| crystal | space group | theory | result |
|---|---|---|---|
| Cu<sub>2</sub>F<sub>8</sub>NaSn | Cmmm | HSE06 | calculated least direct gap 0.36 eV |
| CaO<sub>9</sub>Sr<sub>2</sub>Ti<sub>3</sub> | Fmm2 | r²SCAN | calculated least direct gap 2.49 eV |
| C13H17N7O | P-1 | HSE06 | calculated least direct gap 4.08 eV; calculated band gap with spin-orbit coupling 4.08 eV |
| Tl2NiSnO6 | C2 | HSE06 | calculated least direct gap 1.09 eV; calculated band gap with spin-orbit coupling 1.10 eV |
| Cl<sub>6</sub>K<sub>2</sub>RbSb | R3 | HSE06 | calculated least direct gap 4.53 eV; calculated band gap with spin-orbit coupling 4.26 eV; calculated least direct gap with spin-orbit coupling 4.28 eV |
| Ag<sub>2</sub>AmBr<sub>8</sub> | C2/m | HSE06 | calculated least direct gap 0.87 eV |
| Cl<sub>6</sub>K<sub>2</sub>LiV | Fm-3m | HSE06 | calculated least direct gap 2.99 eV |
| Ba<sub>2</sub>NpS<sub>6</sub>V | C2/m | HSE06 | calculated least direct gap 1.09 eV |
| CeLa<sub>2</sub>Li<sub>3</sub>S<sub>6</sub> | C2/m | HSE06 | calculated least direct gap 2.71 eV |
| TlYV2O8 | I-4m2 | HSE06 | calculated least direct gap 3.13 eV; calculated band gap with spin-orbit coupling 3.14 eV; calculated least direct gap with spin-orbit coupling 3.14 eV |
| C<sub>3</sub>H<sub>3</sub>IO<sub>2</sub> | Cmce | HSE06 | calculated least direct gap 3.62 eV; calculated band gap with spin-orbit coupling 3.36 eV; calculated least direct gap with spin-orbit coupling 3.40 eV |
| BaSr(SO4)2 | P-3m1 | HSE06 | calculated least direct gap 6.78 eV; calculated band gap with spin-orbit coupling 6.78 eV |
| Cl<sub>6</sub>LiRhTl<sub>2</sub> | P-3m1 | HSE06 | calculated least direct gap 3.15 eV; calculated band gap with spin-orbit coupling 2.98 eV; calculated least direct gap with spin-orbit coupling 3.13 eV |
| BaMoO<sub>6</sub>Pd | P312 | HSE06 | calculated least direct gap 2.89 eV; calculated band gap with spin-orbit coupling 2.80 eV |
| Au<sub>4</sub>FrP<sub>2</sub>Rb | I-4m2 | HSE06 | calculated least direct gap 1.58 eV; calculated band gap with spin-orbit coupling 1.42 eV; calculated least direct gap with spin-orbit coupling 1.42 eV |
| LiS<sub>2</sub> | P2<sub>1</sub>/c | HSE06 | calculated least direct gap 2.73 eV; calculated band gap with spin-orbit coupling 2.73 eV |
| Hg<sub>3</sub>S<sub>2</sub>Se | Cmc2<sub>1</sub> | GW (G0W0@HSE06) | calculated least direct gap 0.32 eV; quasiparticle weight at valence top 0.71; quasiparticle weight at conduction bottom 0.74 |
| FrK2CoO2 | I4/mmm | HSE06 | calculated least direct gap 2.49 eV; calculated band gap with spin-orbit coupling 2.47 eV |
| AtPSr<sub>2</sub> | R-3m | HSE06 | calculated least direct gap 2.44 eV; calculated band gap with spin-orbit coupling 2.23 eV; calculated least direct gap with spin-orbit coupling 2.31 eV |
| As<sub>2</sub>CrKOSe<sub>6</sub> | C2 | HSE06 | calculated least direct gap 1.97 eV |
| BaYb2Si3O10 | P21/m | HSE06 | calculated least direct gap 4.84 eV |
| Br<sub>5</sub>CaKRb<sub>2</sub> | Immm | HSE06 | calculated least direct gap 4.88 eV; calculated band gap with spin-orbit coupling 4.82 eV |
| B<sub>3</sub>Na<sub>3</sub>O<sub>9</sub>Sc<sub>2</sub> | R-3c | HSE06 | calculated least direct gap 5.39 eV; calculated band gap with spin-orbit coupling 5.39 eV |
| In<sub>2</sub>Na<sub>3</sub>O<sub>6</sub>Y | C2/m | HSE06 | calculated least direct gap 4.26 eV; calculated band gap with spin-orbit coupling 4.05 eV |